According to WC, the (11-20) surface of cesium dibromoiodate(I) (CsIBr2) in R-3m (9.6 Å slab) has an ionization potential (IP) of 5.8 eV.

According to N12-SX, a (100)-oriented YScIn2N4 surface in I-4m2 (9.4 Å slab) has an ionization potential (IP) of 4.1 eV.

According to DFT-HSE06, the (11-20) surface of Y2AsSb in P63/mmc (6.2 Å film) has an ionization potential (IP) of 4.2 eV.

According to HISS, a (11-20)-oriented KMnSbI6 surface in P312 (11.3 Å slab) has an ionization potential (IP) of 7.0 eV.

According to HISS, a (100)-oriented Cs2ReFBr5 surface in I4mm (7.5 Å slab) (remark: not the ground state) has an ionization potential (IP) of 7.3 eV.

According to DFT-r2SCAN, a (010)-oriented ordered In0.4Al0.6P0.2As0.8 surface in Cm (4.1 Å slab) has an ionization potential (IP) of 5.8 eV.

At the DFT-r2SCAN level, a (001)-oriented BaAg2GeS4 surface in I222 (11.9 Å slab) shows an ionization potential (IP) of 5.1 eV.

At the HSEsol level, the (010) surface of Fe2Nb2O7 in C2/m (8.1 Å film) (remark: doubtful: this k-mesh is coarse for a metal) shows an ionization potential (IP) of 6.1 eV.

According to DFT-HSE06, a (100)-oriented AgBiSF2 surface in Cmcm (7.6 Å slab) has an ionization potential (IP) of 6.9 eV.

At the HSEsol level, a two-dimensional structure of MgSnSi2O6 in R3 (layer number N = 1) (remark: doubtful) shows an ionization potential (IP) of 5.3 eV.

According to DFT-PBEsol, a (001)-oriented WTiO4 surface in P21 (10.1 Å slab) has an ionization potential (IP) of 6.1 eV.

At the DFT-PBEsol level, a (001)-oriented ordered K0.5Na0.5RuO3 surface in C2/c (13.7 Å slab) (remark: not the ground state; doubtful: the cells may be in different spin or electronic states, so their differences needn't come from the stated change) shows an ionization potential (IP) of 4.6 eV.

At the DFT-HSE06 level, a (11-20)-oriented BaMgBiH surface in P3m1 (9.6 Å slab) shows an ionization potential (IP) of 4.4 eV.

At the sX-LDA level, a two-dimensional structure of Ge2Si10H3 shows an ionization potential (IP) of 4.8 eV.

According to DFT-HSE06, a (010)-oriented Sr2CoReO6 surface in P21/c (5.5 Å slab) (remark: not the ground state; doubtful) has an ionization potential (IP) of 5.0 eV.

At the DFT-HSE06 level, a (010)-oriented ordered In0.2Al0.8As0.4Sb0.6 surface in Cm (8.5 Å slab) shows an ionization potential (IP) of 5.4 eV.

According to HISS, the (100) surface of Tl2MnSiSe4 in I-42m (11.9 Å film) (remark: not the ground state) has an ionization potential (IP) of 6.4 eV.

At the DFT-PBEsol level, the Te_S defect in a sheet of hafnium(IV) sulfide (HfS2) (on 1 of 24 sublattice sites) shows an ionization potential (IP) of 6.1 eV.

At the DFT-PBEsol level, a (110)-oriented ZrPbO4 surface in I41/a (3.7 Å slab) shows an ionization potential (IP) of 6.5 eV.

At the DFT (LDA) level, a (11-20)-oriented CsAgSnCl6 surface in P312 (6.8 Å slab) shows an ionization potential (IP) of 6.7 eV.

According to DFT-r2SCAN, a (001)-oriented scheelite europium(III) vanadate surface (5.7 Å slab) has an ionization potential (IP) of 7.2 eV.

At the DFT-r2SCAN level, a two-dimensional structure of HfSnSSe3 shows an ionization potential (IP) of 6.4 eV.

According to HISS, the neutral V_Se defect in a sheet of CaMgP2Se6 (cell size N_atoms = 30) (remark: doubtful) has an ionization potential (IP) of 7.2 eV.

At the HSEsol level, the (010) surface of Sn2Ge3S2Se3 in Cm (5.9 Å film) shows an ionization potential (IP) of 4.9 eV.

According to DFT-r2SCAN, the (100) surface of SrZnO2 in Pnma (5.8 Å film) has an ionization potential (IP) of 5.2 eV.

According to DFT-r2SCAN, a (100)-oriented ordered GaAs0.5Sb0.5 surface in P21 (3.8 Å slab) has an ionization potential (IP) of 4.7 eV.

At the DFT-HSE06 level, a (11-20)-oriented LuAgTe2 surface in P-3m1 (10.6 Å slab) shows an ionization potential (IP) of 5.6 eV.

At the DFT (LDA) level, Hg substituting for Tl in a sheet of CaTlI3 (1 in 6) (remark: doubtful) shows an ionization potential (IP) of 5.0 eV.

According to DFT-PBEsol, a (110)-oriented Fr4HfTe4 surface in I-42m (16.4 Å slab) has an ionization potential (IP) of 4.0 eV.

At the DFT-HSE06 level, the (010) surface of Cu2HgGeS3Se in Cm (3.9 Å film) shows an ionization potential (IP) of 6.5 eV.

At the r2SCAN+rVV10 level, a (10-11)-oriented CoAs2O6 surface in P-31m (9.1 Å slab) (remark: not the ground state) shows an ionization potential (IP) of 6.8 eV.

According to r2SCAN+D3(BJ), the (100) surface of ScCuSSe in C2/m (6.2 Å film) has an ionization potential (IP) of 4.8 eV.